Computed values

NbV2Si [P42/mmc], (102) surface / r2SCAN / surface formation energy 2.18 J m-2